Simulation summary

Ag2S in Cmcm was studied in r2SCAN+rVV10, where its formation energy equals -0.11 eV per atom. As measured, Ag2S (P21/c) has a formation enthalpy of -32.6 kJ/mol.